First-principles data

formula; case; functional; remark; energy of mixing from MoTe2 and WTe2 as such sheets [meV/atom]
Mo2WTe6; sheet; MACE-MPA-0+D3(BJ) (machine-learned potential); doubtful: the cell and its end members may not have kept one structure; 5.738